Within r2SCAN+rVV10, orthorhombic Br$_{6}$H$_{2}$Np in No. 58 is found to have an average volume of neptunium atoms by Bader partitioning of 19.8 Å³, an average volume of hydrogen atoms by Bader partitioning of 3.7 Å³ and an average volume of bromine atoms by Bader partitioning of 37.3 Å³.

Within r2SCAN meta-GGA, orthorhombic In$_{4}$MgPd$_{2}$Sr in No. 38 is found to have an average volume of strontium atoms by Bader partitioning of 18.5 Å³, an average volume of magnesium atoms by Bader partitioning of 8.7 Å³, an average volume of palladium atoms by Bader partitioning of 25.5 Å³ and an average volume of indium atoms by Bader partitioning of 25.6 Å³.

Within r2SCAN meta-GGA, orthorhombic AlGa$_{2}$Y in No. 63 is found to have an average volume of yttrium atoms by Bader partitioning of 16.4 Å³, an average volume of gallium atoms by Bader partitioning of 23.3 Å³ and an average volume of aluminum atoms by Bader partitioning of 14.1 Å³.

orthorhombic MnPd$_{6}$Zn$_{5}$ in No. 65 was studied in r2SCAN meta-GGA, where its average volume of manganese atoms by Bader partitioning equals 10.8 Å³, its average volume of palladium atoms by Bader partitioning equals 16.9 Å³ and its average volume of zinc atoms by Bader partitioning equals 11.4 Å³.

rhombohedral FePdRh$_{2}$ in No. 166 was studied in r2SCAN meta-GGA, where its average volume of iron atoms by Bader partitioning equals 10.5 Å³, its average volume of rhodium atoms by Bader partitioning equals 15.1 Å³ and its average volume of palladium atoms by Bader partitioning equals 14.8 Å³.

Bi4Po3Se3 in Cm was studied in r2SCAN+rVV10, where its average volume of bismuth atoms by Bader partitioning equals 26.7 Å³, its average volume of polonium atoms by Bader partitioning equals 41.8 Å³ and its average volume of selenium atoms by Bader partitioning equals 32.2 Å³.

Within r2SCAN meta-GGA, Cd2LiRb3H8 in P-3m1 is found to have an average volume of rubidium atoms by Bader partitioning of 28.2 Å³, an average volume of lithium atoms by Bader partitioning of 4.3 Å³, an average volume of cadmium atoms by Bader partitioning of 24.3 Å³ and an average volume of hydrogen atoms by Bader partitioning of 13.8 Å³.

monoclinic CoPd$_{2}$Se$_{4}$ in No. 12 was studied in r2SCAN meta-GGA, where its average volume of cobalt atoms by Bader partitioning equals 10.7 Å³, its average volume of palladium atoms by Bader partitioning equals 16.0 Å³ and its average volume of selenium atoms by Bader partitioning equals 21.4 Å³.

Within r2SCAN meta-GGA, tetragonal CoGa$_{2}$S$_{4}$ (cobalt thiogallate) in No. 121 is found to have an average volume of cobalt atoms by Bader partitioning of 12.9 Å³, an average volume of gallium atoms by Bader partitioning of 12.5 Å³ and an average volume of sulfur atoms by Bader partitioning of 26.5 Å³.

Within r2SCAN meta-GGA, monoclinic BiO$_{6}$OsSr$_{2}$ in No. 12 is found to have an average volume of strontium atoms by Bader partitioning of 16.9 Å³, an average volume of bismuth atoms by Bader partitioning of 16.8 Å³, an average volume of osmium atoms by Bader partitioning of 10.8 Å³ and an average volume of oxygen atoms by Bader partitioning of 13.8 Å³.

monoclinic Mo$_{3}$O$_{12}$Sr$_{4}$Ti in No. 10 was studied in r2SCAN+U, where its average volume of strontium atoms by Bader partitioning equals 15.9 Å³, its average volume of titanium atoms by Bader partitioning equals 6.7 Å³, its average volume of molybdenum atoms by Bader partitioning equals 10.1 Å³ and its average volume of oxygen atoms by Bader partitioning equals 12.6 Å³.

Within r2SCAN+rVV10, CoIrTe4 in No. 10 is found to have an average volume of cobalt atoms by Bader partitioning of 12.3 Å³, an average volume of iridium atoms by Bader partitioning of 20.1 Å³ and an average volume of tellurium atoms by Bader partitioning of 27.1 Å³.

Within r2SCAN meta-GGA, orthorhombic HfNb$_{6}$Ta$_{5}$ in No. 71 is found to have an average volume of hafnium atoms by Bader partitioning of 16.1 Å³, an average volume of tantalum atoms by Bader partitioning of 19.3 Å³ and an average volume of niobium atoms by Bader partitioning of 17.9 Å³.

Within r2SCAN meta-GGA, tetragonal IrLaPRhSn in No. 129 is found to have an average volume of lanthanum atoms by Bader partitioning of 19.9 Å³, an average volume of rhodium atoms by Bader partitioning of 20.4 Å³, an average volume of iridium atoms by Bader partitioning of 18.7 Å³, an average volume of tin atoms by Bader partitioning of 20.5 Å³ and an average volume of phosphorus atoms by Bader partitioning of 14.7 Å³.

Within r2SCAN meta-GGA, MnCoRhZn in F-43m is found to have an average volume of manganese atoms by Bader partitioning of 10.6 Å³, an average volume of cobalt atoms by Bader partitioning of 12.4 Å³, an average volume of rhodium atoms by Bader partitioning of 17.4 Å³ and an average volume of zinc atoms by Bader partitioning of 11.2 Å³.

Within r2SCAN meta-GGA, orthorhombic HRuSc in No. 51 is found to have an average volume of scandium atoms by Bader partitioning of 10.0 Å³, an average volume of ruthenium atoms by Bader partitioning of 21.2 Å³ and an average volume of hydrogen atoms by Bader partitioning of 4.5 Å³.